{"compound": "InGaZnO4 in the amorphous state", "system": "Zn atom (bonded to 4 O; 2.53 Å from the defect) at interstitial H (charge +1; as a hydroxyl; nearest metals Zn at 2.5 Å, Zn at 2.5 Å, In at 2.6 Å, Zn at 2.7 Å and Ga at 3.1 Å)", "method": "LAK on r2SCAN geometries", "remark": "such values missed their lab check; a learned potential made the glass; includes a lasting rearrangement of the glass; the sign means little, as η is near 1", "⁶⁷Zn NMR quadrupolar coupling parameter C_Q [MHz]": -28.6}